DFT results

transition-state theory on ωB97M-V//r2SCAN+rVV10 gives the reaction N-Hf(NMe2)3* + NH3 + NH3 → N-Hf(NH2)(NMe2)2* + HNMe2 + NH3 (co-reactant's ligand exchange; following N-H* + Hf(NMe2)4 → N-Hf(NMe2)3* + HNMe2; the grafted Hf is bonded to one NH and one NH2 of the surface) on β-Si3N4(0001) with 6.0 NH2 and 6.0 NH per nm² (1.50 nm² cell) (remark: r2SCAN+rVV10 missed its lab check on barriers; the products lie above the transition state) a log10 of the rate constant of crossing the barrier in s⁻¹ (from the adsorbed state, 100 °C) of -3.1, a log10 of the rate constant of crossing the barrier in s⁻¹ (from the adsorbed state, 200 °C) of 0.0, a log10 of the rate constant of crossing the barrier in s⁻¹ (from the adsorbed state, 300 °C) of 2.0 and a log10 of the rate constant of crossing the barrier in s⁻¹ (from the adsorbed state, 400 °C) of 3.4. HSE06 hybrid DFT predicts that Ni2ZrSn in Fm-3m (r2SCAN structure) has a mean Fermi velocity of 5.84 ×10⁵ m/s.